First-principles data

compound; case; theory; e²qQ/h for ⁶⁹Ga [MHz]; electric field gradient asymmetry parameter; Voronoi spin population of the atom [electrons]; local s-channel spin population (PAW-sphere projection) [electrons]; p-projected spin magnetization within the atom's PAW sphere [electrons]; d-orbital spin population in the atom's PAW sphere [electrons]
wurtzite GaN; K(Ga), charge -1, spin 1/2, about Cs symmetry, nucleus: Ga with 4 N at 1.93 to 1.94 Å, 1.94 Å from the atom with the most spin, mean of 2 alike; hybrid DFT (HSE06); 17.1; 0.55; -0.008; -0.005; -0.013; 0.007